DFT results

Task: estimate the DFT (PBEsol) result for an In atom occupying a Pd lattice site (site 2 of 4) in Y$_2$Pd$_9$Te [P4/mmm] (1 out of 36).
Answer: substitutional energy -0.32 eV

Task: estimate the DFT-LDA result for a Te atom occupying an As lattice site (6-fold site) in tungsten diarsenide (WAs$_2$) [C2/m] (1 out of 24) (remark: doubtful: it includes the strain energy of another functional's geometry).
Answer: substitutional energy 1.42 eV

Task: estimate the r2SCAN+rVV10 result for Nb substituting for V in MgVO3 [Cmcm] (1 in 8).
Answer: substitutional energy 0.48 eV

Task: estimate the HSE06 hybrid DFT result for O substituting for N (site 2 of 2) in Ga6N2PAs3 [P1] (1 in 4).
Answer: substitutional energy -1.91 eV

Task: estimate the DFT (PBEsol) result for a P atom occupying a Sb lattice site (6-fold site) in indium antimonide-IV [Cmcm] (1 out of 12).
Answer: substitutional energy 0.28 eV

Task: estimate the PET-OMat-S (machine-learned potential) result for a S atom occupying a P lattice site (site 1 of 3) in In$_8$P$_3$As$_2$Sb$_3$ [Cm] (1 out of 9).
Answer: substitutional energy -0.42 eV

Task: estimate the r2SCAN meta-GGA result for an In atom occupying an Al lattice site (next to 3 Al, 1 Hf and 12 Mn) in HfMn$_8$Al$_3$ [P3m1] (1 out of 9) (remark: doubtful: the cells may be in different spin or electronic states, so their differences needn't come from the stated change).
Answer: substitutional energy 3.67 eV

Task: estimate the r2SCAN+SOC result for an Al atom occupying a Ga lattice site in Ta$_{10}$Ga$_6$N [P$\bar{3}$1m] (1 out of 12) (remark: doubtful: it includes the strain energy of another functional's geometry).
Answer: substitutional energy 0.15 eV